Simulation summary

HSE06-D3(BJ)//r2SCAN+rVV10 gives the etch step (*C)SiF3 + HF(g) + H2O(g) → *CH + H2O(g) + SiF4(g) (HF breaking the last Si-C back bond, with H2O as the proton's relay; once the site has reacted with 2 HF) on H/4H-SiC(0001) at a coverage of one H on every surface Si site (0.98 nm² cell) (remark: on the hexagonally stacked one of this polytype's two terraces) a calculated Eg of the thin slab before reaction, surface states included of 3.42 eV, a HOMO level of the slab before the etch step (E_vac = 0) of -6.87 eV and a slab conduction band minimum (CBM) including surface states, relative to vacuum, before reaction of -3.46 eV.
rev-vdW-DF2 predicts that the reaction MoF5* → MoF4* + F* on Si-terminated tetragonal MoSi2(112) precovered with 5.6 I per nm² (1.24 nm² cell) (remark: the surface itself rearranges; the layer rearranges into a higher form than its reference, and a lower one may exist; the search may have missed a lower arrangement of the layer; further bonds break past the saddle) has a Mo–F distance in the transition state, breaking bond of 2.52 Å, an abs(ν_imag) at the TS, rigid slab of 114 cm^-1, a net Bader charge on the adsorbate in the activated complex of -1.98 e and a ΔE_ZPE‡ for the forward reaction of 0.00 eV.
DD-RSH-CAM gives a substitutional rhenium impurity at the hafnium site in HfO₄Si (I4₁/amd) a shortest Re–O bond length, q = 0 of 2.02 Å, a Δr(Re) from the lattice site, q = 0 of 0.36 Å, a shortest Re–O bond length, q = -1 of 2.10 Å, a Δr(Re) from the lattice site, q = -1 of 0.00 Å, a shortest Re–O bond length, q = -2 of 2.12 Å and a Δr(Re) from the lattice site, q = -2 of 0.60 Å.
r2SCAN molecular dynamics gives one impact of a neutral 25 eV Ar atom on Si(100)-(2×1), with one H on each dimer atom, after adding 2.5 HCl per nm² (incident along the normal, on a line that passes 0.89 Å from H 0.8 Å below the top and 0.40 Å from Si 2.1 Å below the top, slab at 0 K) (remark: not checked against measurements; a longer run might end differently; one trajectory, not a mean) a count of broken slab bonds among the remaining atoms after relaxation of 7 and a N_new, new bonds in the slab between remaining atoms after relaxing of 7.
r2SCAN+rVV10//rev-vdW-DF2 gives the reaction Ir(cod)(Cp)* + O* → Ir(cyclo[CCHCHCHCH])(cod)* + OH* on Ir(100) (cod: 1,5-cyclooctadiene) (remark: this method puts whole depositions too far uphill; an adsorbate's ring lies on the surface, and has nearly left its metal) a ΔEr (each adsorbed species calculated separately) of -4.03 eV.
r2SCAN on r2SCAN+rVV10 geometries gives an O atom (bonded to H and O; donating an H bond to O) of intact adsorbed H2O2 on bare anatase TiO2(101) (coverage 0.86 per nm²) an initial-state Bader charge of O (no core hole) of -0.58 e.
rev-vdW-DF2 gives a single W adatom on bare monoclinic ZrO2(-111) (unreacted with the surface) (remark: the same calculation in r2SCAN+rVV10 missed its lab check; rests on an intact structure that is metastable against reacting with the surface) an adsorption energy relative to the isolated gas-phase atom (positive = exothermic) of 3.09 eV.
r2SCAN with semicore states predicts that a Ga atom (bonded to 5 O at 1.85 to 1.99 Å) in amorphous Ga-Zn-O with Ga:Zn = 1:1 (defect-free, quenched sample 8) (remark: such values missed their lab check; a learned potential made the glass) has a ⁷¹Ga quadrupolar coupling constant C_Q of 14.7 MHz.